Crystal & Space group & System & Functional & Remark & Result \\
\hline
Co3PtNi2 & - & (001) film, about 10 Å thick, with Fe for the outermost Co & HISS & doubtful: the run may have ended in a false, metastable or unconverged electronic or spin state & work function 4.20 eV \\
ScNbO4 & Cmmm & - & GGA-PBEsol & - & CBM effective mass 0.82 m_e \\
CuP$_2$(001) surface & P2$_1$/c & 3.4 Å slab & MACE-MPA-0 (machine-learned potential) & - & surface energy per unit area 0.72 J/m2 \\
TeSe$_2$ & C2/m & sheet, thickness of 2 layers & evGW0@r2SCAN & - & theoretical energy band gap 1.84 eV \\
Rb₂KCs₃S₆ & Imm2, orthorhombic & - & GGA-PBEsol & - & formation energy per atom -0.96 eV/atom \\
CuBiO$_2$ & Immm & oxygen-site hydrogen, site fraction 1/16 & GGA-PBEsol & - & energy of substitution 3.06 eV \\
Pd$_4$NiCuSn$_2$ & Pmmm & neutral tin-on-palladium antisite defect (site 1 of 3), 32 atoms/cell & r²SCAN & - & electronic density of states near the Fermi level (within about 0.4 eV) 0.468 states/eV per atom \\
ScInS$_3$ & - & neutral scandium monovacancy in a sheet, 20 atoms/cell & BLYP & - & total spin moment per cell 1 μB \\
Li2O & Fm-3m & (110) surface, 8.1 Å film & PBEsol+D3(BJ) & - & E$_{vac}$ − E$_{CBM}$ 1.43 eV \\
ordered InP$_{0.5}$As$_{0.5}$ & Pmm2 & neutral indium monovacancy (site 3 of 5), 32 atoms/cell & r²SCAN & doubtful: two programs disagree under PBEsol & total spin moment per cell 0.978 μB \\
orthorhombic CaF$_2$ & - & calcium-site barium, site fraction 1/8 & PET-OMat-S (machine-learned potential) & - & energy of substitution 0.69 eV \\
Au$_3$Ag$_2$In & P2/m & - & r²SCAN & - & atomic volume 18.1 A^3/atom \\
LaAuSTe & R-3m & sheet, 1L nanosheet & optB86b-vdW & - & electronic density of states near the Fermi level (within about 0.2 eV) 0.036 states/eV per atom \\
AgZn$_2$AlSe$_4$ & I-42m & - & r2SCAN+SOC & - & theoretical min. direct gap 1.555 eV \\
9R-BaRuO$_3$ & - & ruthenium-site silver (site 2 of 2), site fraction 1/6 & PET-OMAD-S (machine-learned potential) & - & energy of substitution 3.03 eV \\
Rb$_2$LaNb$_2$O$_7$Cl & P4/mmm & oxygen-site nitrogen (6-fold site), 7.14% N doping & HSE & - & theoretical largest E$_g$ near the Fermi energy 0.456 eV; total spin moment per cell 1 μB \\
Sr$_2$MnS$_2$F$_2$ & P-4m2 & neutral manganese-on-strontium antisite defect, 28-atom supercell, elemental reference states & r²SCAN & doubtful: it includes the strain energy of another functional's geometry & energy of formation 3.98 eV \\
ordered GaTe$_{0.5}$Se$_{0.5}$ & - & neutral gallium-on-tellurium antisite defect in a sheet, 32 atoms/cell & HISS & - & theoretical largest E$_g$ near the Fermi energy 0.776 eV; theoretical energy separation between the highest filled and lowest empty states 0.676 eV; total spin moment per cell 1 μB; largest atomic spin magnetic moment 0.141 μB \\
Fe$_7$Co & Pmmm & cobalt-site gallium, site fraction 1/4 & PBEsol+DMFT & - & largest screened d-shell local moment in the paramagnetic phase 1.790 μB; largest instantaneous d-shell magnetic moment 2.350 μB \\
Mg2CdZn2S5 & I-4m2 & (100) surface, 7.8 Å film & HSEsol & - & VBM depth below vacuum 6.76 eV \\
HgZn2SSe2 & Cm & neutral Zn-on-Hg antisite, 36-atom cell, from the pure elements & r²SCAN & - & energy of formation -1.22 eV \\
Zr$_3$PtPd$_2$Zn$_3$(10-10) surface & P-62m & 12.3 Å slab & LDA & - & work function 3.68 eV \\
rocksalt ZrC & - & zirconium-site rhodium, site fraction 1/16 & r2SCAN+SOC & - & energy of substitution 4.66 eV \\
Ba$_2$Sr$_3$InGa$_5$ & P-6m2 & gallium-site lead (3-fold site), site fraction 1/20 & GGA-PBEsol & - & electronic density of states near the Fermi level (within about 0.4 eV) 0.585 states/eV per atom \\
LaCrAs$_2$ & - & (11-20) film, ≈8-Å-thick layer with the outermost La substituted by Y, indices in the ordered crystal's lattice basis & PBEsol+DMFT & - & largest screened d-shell local moment in the paramagnetic phase 4.367 μB; largest instantaneous d-shell magnetic moment 4.447 μB \\
Li$_2$SiSe$_3$ & Cmc2$_1$ & - & LDA & - & theoretical energy band gap 2.20 eV \\
GaAlPAs(11-20) surface & P3m1 & 5.9 Å slab & HSE & - & theoretical min. direct gap 2.023 eV \\
Fe2PtPdNi2 & P4/mmm & (110) surface, 11.1 Å film & HSE & doubtful: the cells may be in different spin or electronic states, so their differences needn't come from the stated change & largest atomic spin magnetic moment 3.470 μB \\
Ba$_3$Ru$_2$O$_7$ & I4/mmm & neutral ruthenium monovacancy, 24 atoms/cell & r²SCAN & - & electronic density of states near the Fermi level (within about 0.4 eV) 0.227 states/eV per atom; spin polarization near the Fermi level 64.86 %; total spin moment per cell 6.835 μB; largest atomic spin magnetic moment 1.522 μB \\
Cu$_2$GeS$_2$Se(010) surface & Imm2 & 5.6 Å slab & SevenNet-0 (machine-learned potential) & - & surface energy per unit area 0.25 J/m2 \\
Y$_6$GaTe$_5$(010) surface & C2/m & 6.4 Å slab & HSE & - & theoretical energy band gap 0.00 eV \\
Ba2AgSi & R3m & - & GGA-PBEsol & without LO-TO splitting & highest phonon wavenumber at q = 0 (without LO–TO splitting) 236 cm^-1 \\